Task: estimate the DFT (PBE) result for CoFe [R-3m, no. 166] (CuPt-type starting geometry).
Answer: ρ_calc 8.398 g/cm³, average nearest-neighbor distance 2.512 Å, a 2.532 Å, lattice constant c 12.26 Å and minimum nearest-neighbour distance for Co 2.512 Å
In experiments on CoFe (wairauite, Pm-3m), the density is 8.2 g/cm³.

Task: estimate the r2SCAN meta-GGA result for HfWGeSiO8 [P-1, no. 2].
Answer: density of states within about 0.4 eV of the Fermi energy 0.176 states/eV per atom

Q: What does DFT (PBE) give for SiSn [Pmma]?
A: The largest Sn–ligand distance in the first coordination shell is 2.796 Å.

Q: What does PET-OMAD-S (machine-learned potential) give for Nb6CN5 [C2/m, no. 12]?
A: The enthalpy of formation is -1.13 eV/atom.

Task: estimate the DFT (PBEsol) result for TaNb4N5 [C2/m] (at 5 GPa).
Answer: density of states within about 0.2 eV of the Fermi energy 0.402 states/eV per atom

Q: What does MACE-MPA-0 (machine-learned potential) give for Hf2GeSiO8 [I-4, no. 82] (+1.5% biaxial strain parallel to (110))?
A: The strain energy is 5.125 meV atom⁻¹ and the average in-plane stress (σxx + σyy)/2 (tensile > 0) is 5.220 GPa.

Task: estimate the DFT (PBE) result for L12 Pd3Pt.
Answer: bulk elastic modulus 189 GPa

Q: What does DFT (PBEsol) give for Zn2SSe [P3m1] (-2.4% biaxial strain in the (0001) plane)?
A: The a is 3.792 Å, the lattice constant c is 19.39 Å, the ρ_calc is 4.988 g/cm³, the average nearest-neighbor distance is 2.338 Å, the shortest Zn nearest-neighbour distance is 2.305 Å and the largest Zn–ligand distance in the first coordination shell is 2.438 Å.

Q: What does DFT (PBE) give for GeSiO4 [Cmmm, no. 65] (-0.8% biaxial strain parallel to (001))?
A: The largest Ge–ligand distance in the first coordination shell is 1.935 Å and the strain perpendicular to the (001) plane is 0.464 %.

Task: estimate the DFT (PBE) result for Ag2SnCl6 [Fm-3m, no. 225].
Answer: average electron effective mass 0.43 mₑ

Q: What does DFT (PBE) give for CSi2O6 [C222, no. 21] (under an applied pressure of 12 GPa)?
A: The a is 4.749 Å, the b-axis lattice constant is 8.016 Å, the lattice constant c is 5.213 Å, the ρ_calc is 2.748 g/cm³ and the average nearest-neighbor distance is 1.467 Å.

Q: What does DFT (PBE) give for Ga2Al3P5 [I-4m2] (at 4.5 GPa)?
A: The lowest optical phonon frequency at Γ (imaginary shown as negative) is 79.81 1/cm, the mean clamped-ion dielectric constant is 8.897 and the static refractive index n(0) averaged over directions is 2.983.